Within hybrid DFT (HSE06), Al₂SrTe₄ [I422, tetragonal] is found to have a computed band gap of 2.19 eV.
NbMo3 [Immm] was studied in DFT (LDA), where its lowest optical phonon at the zone centre (negative if imaginary) equals 179.3 cm⁻¹.
Within DFT-PBEsol, Ag2CdSiS2Se2 [Fmm2] (remark: doubtful) is found to have a mean electronic relative permittivity of 8.018, a mean lattice thermal conductivity at 300 K of 0.690 W/(m K), a mean lattice thermal conductivity at 300 K with a single isotope of each element of 0.696 W/(m K) and a long-wavelength refractive index (mean over directions) of 2.832.
Within hybrid DFT (HSE06), NbVZrN₃ [P3m1, trigonal] (cell parameters taken from ZrTiNbN₃) is found to have a lowest optical phonon at the zone centre (negative if imaginary) of 91.41 cm⁻¹.
HfMgAs₂ [C2/m, monoclinic] was studied in DFT (r2SCAN), where its volume equals 20.5 Å³/atom.
Within DFT-PBEsol, Sr₃Si₅ [P6̄2m, hexagonal] is found to have a formation energy of -0.42 eV/atom.
Al₄Ag [P6̄m2, hexagonal] was studied in DFT (r2SCAN), where its density of states within about 0.2 eV of the Fermi level equals 0.363 states/eV per atom.
MnBaCs₂Br₆ [P3̄m1, trigonal] was studied in DFT-PBEsol, where its formation energy equals -1.72 eV/atom.